First-principles data

r2SCAN meta-GGA predicts that ZrN (Fm-3m) (in compression along [100], other stresses relaxed) has a relative volume change at 12% compressive strain of -7.1 %.